First-principles data

Crystal	Symmetry	Case	Method	Remark	net magnetic moment of the simulation cell (spin only) [μ_B]	Highest spin magnetic moment among all atomic sites [μ_B]
ZnInAlS4	R3m	Sn substituting for In, 1 in 4	PBE+D3(BJ)	doubtful	0.275	0.058
orthorhombic lithium thiogallate	-	neutral lithium-on-sulfur antisite (LiS) (site 1 of 2), calculated in a cell of 32 atoms	GGA-PBEsol	-	1	0.142